{"compound": "α-B", "space_group": "R-3m", "system": "at 10 GPa", "method": "DFT (r2SCAN)", "arithmetic mean of the Voigt and Reuss shear moduli [GPa]": 228.9, "Young's modulus (Voigt–Reuss–Hill average) [GPa]": 527.4, "elastic tensor component C11 [GPa]": 539.2, "elastic tensor component C12 [GPa]": 134.8, "elastic tensor component C13 [GPa]": 59.62, "lab value": "B (phase not stated) at ambient pressure: shear modulus 165.3 GPa (fiber), Young's modulus 441 GPa (approximate)"}
{"compound": "cubic Zn3CdO4", "space_group": "#215", "method": "DFT (PBEsol)", "arithmetic mean of the Voigt and Reuss shear moduli [GPa]": 31.38, "Young's modulus (Voigt–Reuss–Hill average) [GPa]": 87.33, "highest zone-center phonon frequency of the computed cell [1/cm]": 510.6, "energy relative to the composition-weighted average of ZnO and CdO in their F-43m forms [meV/atom]": 21.45, "Poisson's ratio (Voigt–Reuss–Hill average)": 0.391, "polycrystalline longitudinal sound velocity [km/s]": 5.404}
{"compound": "tetragonal Cs3KAuCl3", "space_group": "#123", "method": "BEEF-vdW", "arithmetic mean of the Voigt and Reuss shear moduli [GPa]": 5.92, "Young's modulus (Voigt–Reuss–Hill average) [GPa]": 15.09, "highest zone-center phonon frequency of the computed cell [1/cm]": 110.3, "energy relative to the composition-weighted average of K4AuCl3 and Cs4AuCl3 in their Pm-3m forms [meV/atom]": 20.43, "Poisson's ratio (Voigt–Reuss–Hill average)": 0.275, "polycrystalline longitudinal sound velocity [km/s]": 2.361}
{"compound": "hexagonal Ca3BPO3", "space_group": "#194", "method": "PBEsol+D3(BJ)", "arithmetic mean of the Voigt and Reuss shear moduli [GPa]": 51.91, "Young's modulus (Voigt–Reuss–Hill average) [GPa]": 127.0, "elastic tensor component C11 [GPa]": 183.7, "elastic tensor component C12 [GPa]": 46.71, "elastic tensor component C13 [GPa]": 33.77}
{"compound": "CaLaCeZn", "space_group": "I4/mmm", "method": "PET-OMat-S (machine-learned potential)", "arithmetic mean of the Voigt and Reuss shear moduli [GPa]": 16.39, "Young's modulus (Voigt–Reuss–Hill average) [GPa]": 41.11, "elastic tensor component C11 [GPa]": 58.41, "elastic tensor component C12 [GPa]": 12.25, "elastic tensor component C13 [GPa]": 20.18, "elastic tensor component C33 [GPa]": 33.49}
{"compound": "Zr2TaSn", "space_group": "Cmcm", "method": "MACE-MPA-0 (machine-learned potential)", "arithmetic mean of the Voigt and Reuss shear moduli [GPa]": 42.17, "Young's modulus (Voigt–Reuss–Hill average) [GPa]": 114.2, "Poisson's ratio (Voigt–Reuss–Hill average)": 0.354, "polycrystalline longitudinal sound velocity [km/s]": 4.416, "vt (polycrystal) [km/s]": 2.098, "θD from the mean sound velocity [K]": 255.2}
{"compound": "rhombohedral MgHgSeTe", "space_group": "#160", "method": "PET-OMAD-S (machine-learned potential)", "arithmetic mean of the Voigt and Reuss shear moduli [GPa]": 10.52, "Young's modulus (Voigt–Reuss–Hill average) [GPa]": 29.06, "elastic tensor component C11 [GPa]": 62.08, "elastic tensor component C12 [GPa]": 36.72, "elastic tensor component C13 [GPa]": 28.05, "elastic tensor component C33 [GPa]": 57.23}
{"compound": "orthorhombic In3GaSbAs3", "space_group": "#38", "method": "DFT-LDA", "arithmetic mean of the Voigt and Reuss shear moduli [GPa]": 29.18, "Young's modulus (Voigt–Reuss–Hill average) [GPa]": 75.03, "Poisson's ratio (Voigt–Reuss–Hill average)": 0.286, "estimated Vickers hardness (empirical correlation) [GPa]": 4.406, "polycrystalline longitudinal sound velocity [km/s]": 4.128, "vt (polycrystal) [km/s]": 2.261}
{"compound": "In5As3Sb2", "space_group": "R3m", "method": "PET-OMAD-S (machine-learned potential)", "arithmetic mean of the Voigt and Reuss shear moduli [GPa]": 21.45, "Young's modulus (Voigt–Reuss–Hill average) [GPa]": 55.74, "elastic tensor component C11 [GPa]": 79.12, "elastic tensor component C12 [GPa]": 30.04, "elastic tensor component C13 [GPa]": 28.26, "elastic tensor component C33 [GPa]": 85.80}
{"compound": "orthorhombic In2Ga2AlAs5", "space_group": "#44", "method": "DFT (PBEsol)", "arithmetic mean of the Voigt and Reuss shear moduli [GPa]": 34.60, "Young's modulus (Voigt–Reuss–Hill average) [GPa]": 87.82, "Poisson's ratio (Voigt–Reuss–Hill average)": 0.269, "estimated Vickers hardness (empirical correlation) [GPa]": 5.224, "polycrystalline longitudinal sound velocity [km/s]": 4.606, "vt (polycrystal) [km/s]": 2.588}
{"compound": "tetragonal AgCd2GaS4", "space_group": "#121", "method": "MACE-MPA-0 (machine-learned potential)", "arithmetic mean of the Voigt and Reuss shear moduli [GPa]": 16.68, "Young's modulus (Voigt–Reuss–Hill average) [GPa]": 45.23, "elastic tensor component C11 [GPa]": 64.39, "elastic tensor component C12 [GPa]": 46.95, "elastic tensor component C13 [GPa]": 45.67, "elastic tensor component C33 [GPa]": 63.95}
{"compound": "monoclinic YBiS2Se", "space_group": "#10", "method": "PET-OMAD-S+D3(BJ) (machine-learned potential)", "arithmetic mean of the Voigt and Reuss shear moduli [GPa]": 19.89, "Young's modulus (Voigt–Reuss–Hill average) [GPa]": 50.82, "highest zone-center phonon frequency of the computed cell [1/cm]": 276.7, "energy relative to the composition-weighted average of Bi2S2Se and Y2S2Se in their R-3m forms [meV/atom]": 17.33, "Poisson's ratio (Voigt–Reuss–Hill average)": 0.278}
{"compound": "tetragonal Ga4PAs2Sb", "space_group": "#111", "method": "GFN1-xTB (tight binding)", "arithmetic mean of the Voigt and Reuss shear moduli [GPa]": 26.28, "Young's modulus (Voigt–Reuss–Hill average) [GPa]": 68.79, "elastic tensor component C11 [GPa]": 86.11, "elastic tensor component C12 [GPa]": 46.21, "elastic tensor component C13 [GPa]": 47.14, "elastic tensor component C33 [GPa]": 86.43}
{"compound": "orthorhombic K3AgO2", "space_group": "#72", "method": "DFT (PBEsol)", "arithmetic mean of the Voigt and Reuss shear moduli [GPa]": 9.43, "Young's modulus (Voigt–Reuss–Hill average) [GPa]": 25.84, "Poisson's ratio (Voigt–Reuss–Hill average)": 0.370, "polycrystalline longitudinal sound velocity [km/s]": 3.591, "vt (polycrystal) [km/s]": 1.630}
{"compound": "rhombohedral CsNa2LaI6", "space_group": "#146", "method": "SevenNet-l3i5+D3(BJ) (machine-learned potential)", "arithmetic mean of the Voigt and Reuss shear moduli [GPa]": 3.54, "Young's modulus (Voigt–Reuss–Hill average) [GPa]": 9.77, "elastic tensor component C11 [GPa]": 20.24, "elastic tensor component C12 [GPa]": 14.07, "elastic tensor component C13 [GPa]": 9.43, "elastic tensor component C33 [GPa]": 17.06}
{"compound": "Y3NiZn2Al3", "space_group": "P-62m", "method": "MACE-MPA-0 (machine-learned potential)", "arithmetic mean of the Voigt and Reuss shear moduli [GPa]": 42.59, "Young's modulus (Voigt–Reuss–Hill average) [GPa]": 105.7, "elastic tensor component C11 [GPa]": 112.5, "elastic tensor component C12 [GPa]": 35.35, "elastic tensor component C13 [GPa]": 51.58, "elastic tensor component C33 [GPa]": 111.2}